First-principles data

NiMn4N5 (space group I4/mmm)
functional: DFT (r2SCAN)
largest local moment: 3.24 μB
saturation magnetic polarisation Js: 0.00 T
magnitude of the spin polarization at the Fermi level: 0.00 %
energy gain of the FM state over the most stable alternative spin configuration: -102.1 meV per magnetic atom

GeSe (space group Cmc2_1), wavelength: 2000
functional: HSE06 with independent particles, at long wavelengths
zero-frequency refractive index n(0) from HSE06 bands in the IPA: 4.46
long-wavelength birefringence in the independent-particle approximation with HSE06 bands: 0.804
lab value: GeSe (Pnma): refractive index 4.25 (at 589 nm)

Sc8N7 (space group Fm-3m)
functional: DFT (PBEsol)
minimum eigenvalue of the electron-phonon resistivity tensor ρe-ph at room temperature: 19.66 μΩ-cm
ratio of the resistivity along the least conductive direction to that along the most conductive: 1.00
electron-phonon resistivity at 77 K in the Ziman approximation: 0.54 μΩ-cm
phonon-limited temperature coefficient of resistivity α (300 K): 0.525 % per K
Drude transport lifetime τtr at room temperature: 28.7 fs
ħω_p (PBEsol): 2.94 eV

LiCaZn12 (space group Fm-3c)
functional: DFT (LDA)
mean atomic volume: 14.4 Å3/atom

CaHgO2 (space group R-3m)
functional: r²SCAN0
mean atomic volume: 17.1 Å3/atom

CuMg5O6 (space group C2)
functional: r²SCAN+U
mean atomic volume: 9.3 Å3/atom

Pb2Re2O9 (space group P-1)
functional: hybrid DFT (HSE06)
computed band gap Eg: 3.67 eV

YZr5O12 (space group P1)
functional: an independent-particle absorption spectrum (r²SCAN, shifted to HSE06's gap)
computed absorption onset relative to the band gap: 0.09 eV
optical anisotropy Δn (589 nm): 0.397
optical constant n at 589 nm: 2.35

MgZnS2 (space group P-4m2)
functional: DFT (r2SCAN)
theoretical density: 3.03 g cm⁻³
energy relative to competing phases: 31 meV per atom
cohesive energy per atom: 3.57 eV per atom

Ba3Al6Si2O16(110) (space group C2)
functional: DFT (r2SCAN)
surface energy per unit area: 1.32 J m-2

Zr3B2C2 (space group R-3m)
functional: DFT (PBEsol)
shear elastic modulus: 197 GPa
Young's modulus E: 463 GPa

Ba2La2Nd2Mg3HfTa2O18 (space group P21/c)
functional: hybrid DFT (HSE06)
remark: 4f levels left out
computed band gap Eg: 5.77 eV

Ba3ZnAl2Si3 (space group P-62m)
functional: r²SCAN+rVV10
bulk modulus B0: 52 GPa

Co3Ni12Ga (space group Im-3m), (111) surface
functional: DFT (r2SCAN)
surface energy per unit area: 2.06 J m-2

Sc2Mg12N3 (space group R-3m)
functional: DFT (r2SCAN)
r2SCAN resistivity of a square wire of width 8 nm at room temperature, including any spin-orbit correction: 15.2 μΩ-cm
electron transport relaxation time τtr at room temperature (Drude model, r2SCAN, incl. any SOC correction): 21.4 fs
phonon contribution to the resistivity at 77 K from Ziman's formula with the r2SCAN functional and any spin-orbit coupling (SOC) correction: 1.23 μΩ-cm
unscreened free-carrier plasma energy (r2SCAN meta-GGA, any SOC correction included): 4.66 eV
r2SCAN phonon-limited temperature coefficient of resistivity α at room temperature with any correction for spin-orbit coupling: 0.384 % per K
ratio of the resistivity along the least conductive direction to that along the most conductive: 127.31

Pd2Au3 (space group Cmcm)
functional: DFT (r2SCAN)
theoretical density: 16.25 g cm⁻³
energy relative to competing phases: 1 meV per atom
cohesive energy per atom: 3.80 eV per atom
total density of states (TDOS) at EF: 0.30 per eV per atom

MnCuSn4 (space group P4/mcc)
functional: DFT (r2SCAN)
largest local moment: 3.50 μB
saturation magnetic polarisation Js: 0.00 T
magnitude of the spin polarization at the Fermi level: 0.00 %
energy gain of the FM state over the most stable alternative spin configuration: -62 meV per magnetic atom

WGeSi (space group P4/nmm)
functional: DFT (PBEsol)
shear elastic modulus: 144 GPa
Young's modulus E: 349 GPa

Cu3ZnS4 (space group P-43m)
functional: DFT (r2SCAN)
mean atomic volume: 17.8 Å3/atom

GeO2 (space group Pbca), temperature: 300, mass of: Ge, mass: 118.7
functional: Boltzmann equation in r²SCAN, with Ge's mass set to 118.7
relative coherence contribution to the lattice thermal conductivity at room temperature (BTE, r2SCAN, one element's mass changed): 2.29 %
4-phonon to total scattering rate ratio τ_4ph⁻¹/τ_tot⁻¹ for heat-carrying modes with one element's mass rescaled (phonon BTE, r2SCAN, 300 K): 2.1 %
Λ50 at room temperature (phonon BTE, r2SCAN, mass of one element changed): 76.2 nm
r2SCAN phonon thermal conductivity in the a direction at room temperature from Boltzmann transport theory with one element's mass artificially altered: 19.70 W/m·K
b-axis lattice thermal conductivity at room temperature (BTE, r2SCAN) with the atomic mass of one element changed: 20.13 W/m·K
κL along c at room temperature (r2SCAN BTE, mass of one atomic species changed): 20.18 W/m·K

MgCoMo4O8 (space group F-43m), temperature: 300
functional: r²SCAN+U
remark: without scattering by spins
lattice thermal conductivity along the most conductive direction at room temperature (BTE, r2SCAN+U): 21.41 W/m·K
average lattice thermal conductivity of the isotopically pure crystal at room temperature (BTE, r2SCAN+U): 22.16 W/m·K
κL along a at room temperature (BTE, r2SCAN+U): 21.41 W/m·K
r2SCAN+U phonon thermal conductivity in the b direction at room temperature from the Boltzmann transport equation: 21.41 W/m·K
κL along c at room temperature (r2SCAN+U, phonon BTE): 21.41 W/m·K

CaFeSn(PO4)3 (space group R3c)
functional: r²SCAN+U
theoretical density: 3.50 g cm⁻³
energy relative to competing phases: -1 meV per atom

WO3(11-20) (space group P3)
functional: DFT (r2SCAN)
surface energy per unit area: 0.60 J m-2

K3LiBr4 (space group R-3c)
functional: hybrid DFT (HSE06)
computed minimum direct band gap: 5.38 eV

Ti4Ge2N7 (space group R-3m)
functional: DFT (r2SCAN)
spectral width of the transparent region above the lowest plasmon frequency: 0.00 eV
hyperbolic bandwidth: 0.51 eV
CIELAB chroma C*ab: 18
CIE L*: 42
redness (a*): 9
yellowness (b*): -16

RaTaNbSe4 (space group Pm)
functional: hybrid DFT (HSE06)
heat of formation: -1.24 eV per atom

CuIrO2 (space group R-3m), temperature: 300
functional: hybrid DFT (HSE06)
c-axis lattice thermal conductivity at room temperature from the Boltzmann transport equation with HSE06: 70.71 W/m·K
increase in lattice thermal conductivity on isotopic purification at room temperature (HSE06): 7.0 %

Cu2SiSe3 (space group Cc)
functional: DFT (r2SCAN)
bulk modulus B0: 72 GPa

WB3As5 (space group P63mc)
functional: DFT (r2SCAN)
bulk modulus B0: 134 GPa

Zn2AlPN4 (space group Pmn2_1)
functional: hybrid DFT (HSE06)
heat of formation: -0.74 eV per atom

La4Si3 (space group I-43d)
functional: DFT (r2SCAN)
bulk modulus B0: 52 GPa

In(SeO3)Br (space group Pnma)
functional: DFT (r2SCAN)
theoretical density: 4.95 g cm⁻³
energy relative to competing phases: 42 meV per atom
cohesive energy per atom: 3.59 eV per atom